Calculated properties

- CdI2-type zinc(II) hydroxide: r2SCAN+rVV10 me* 0.36 m0
- tetragonal B1 F6 K1 Na2 (I-4m2, no. 119): r2SCAN+rVV10 minimum optical phonon frequency at q = 0 36 cm^-1, maximum phonon frequency ω_max at Γ (with NAC) 1174 cm^-1
- tetragonal Cu2 Se3 Tl2 (I4/mmm, no. 139): linear response in PBEsol electron-phonon interaction constant λ 0.58
- hexagonal B1 Ge1 Li1 O4 (P63, no. 173): r2SCAN+rVV10 ρ 2.75 g/cm³, energy of cohesion 5.54 eV atom⁻¹
- triclinic Ni1 O3 V1 (P-1, no. 2): r2SCAN+U volume per atom 9.8 Å3/atom
- kravtsovite (PdAg2S): r²SCAN ρ 8.46 g/cm³, decomposition energy (negative if stable) 38 meV/atom, energy of cohesion 3.39 eV atom⁻¹, D(EF) 0.10 per eV per atom
- orthorhombic B1 Be2 Si1 Zr2 (Pmmn, no. 59): r²SCAN E_form -0.70 eV atom⁻¹
- MgGa2As2S4 (P-3m1): optB86b-vdW E_form -0.73 eV atom⁻¹
- tetragonal H2 Mg2 Pt1 (I4/mmm, no. 139): r²SCAN calculated electronic band gap 0.00 eV
- rhombohedral K7 S6 Sb1 (R3, no. 146): r2SCAN with independent particles and HSE06's gap, where absorption reaches 1 per μm photon energy at which the absorption coefficient reaches 1 μm⁻¹ 1.46 eV
- rhombohedral H4 Na1 Ta1 (R-3m, no. 166): r²SCAN E_form -0.17 eV atom⁻¹
- hexagonal cesium magnesium iodide (CsMgI3) (P63/mmc, no. 194): r²SCAN E_form -1.48 eV atom⁻¹
- rhombohedral Cu2 Sr1 Zn1 (R-3m, no. 166), wavelength: 633, thickness: 10: PBEsol, from the optical spectrum Drude plasma energy ħω_p 6.12 eV
- monoclinic Rb2 S4 Te1 (C2/m, no. 12): r2SCAN+rVV10 (remark: without LO-TO splitting) highest optical phonon frequency at Γ 480 cm^-1
- monoclinic Al1 H3 La2 Si1 (Pm, no. 6): PBEsol smallest principal value of the phonon-limited resistivity tensor at 300 K 21.49 μΩ cm, ratio of the largest to the smallest principal resistivity 1.74, phonon-limited electrical resistivity at 77 K from the Ziman formula 2.40 μΩ cm, temperature coefficient of the phonon-limited resistivity at 300 K 0.448 % per K, τ_Drude(300 K) 20.4 fs, PBEsol plasma energy 2.93 eV
- trigonal Ag2 Na1 P2 Sr1 (P-3m1, no. 164): r²SCAN ρ 4.87 g/cm³, decomposition energy (negative if stable) 63 meV/atom, energy of cohesion 3.12 eV atom⁻¹, D(EF) 0.22 per eV per atom